DFT results

| Crystal | Space group | System | Theory | Result |
|---|---|---|---|---|
| SrCa2F6 | No. 162 | -0.8% biaxial strain in the (0001) plane | r2SCAN | atomic volume 16.8 Å³ per atom |
| TaMoCSe2 | No. 156 | - | r2SCAN+D3(BJ) | density ρ 8.907 g/cm3; average nearest-neighbor distance 2.358 angstrom; cell parameter a 3.289 angstrom; lattice constant c 8.895 angstrom; mean bond length between the Mo site and its 3 nearest neighbours 2.195 angstrom |
| In3GaSe2S2 | No. 8 | - | HSE06+D3(BJ) | theoretical E_g^dir 2.159 eV; hole conductivity effective mass (directional harmonic mean) 0.351 m₀; arithmetic mean of the Voigt and Reuss shear moduli 23.30 GPa; VRH Young's modulus 58.34 GPa; Poisson's ratio ν_H in the Hill approximation 0.252 |
| Zn2SSe | No. 115 | - | PET-OMat-S+D3(BJ) (machine-learned potential) | structural energy difference relative to the P3m1 form -5.92 meV/atom |